Simulation summary

## Hf₅Si₃ (No. 193), bismuth dopant on a silicon site, 1 in every 12 substituted
HISS results
N(E) within ~0.4 eV of E_F: 0.372 states/eV per atom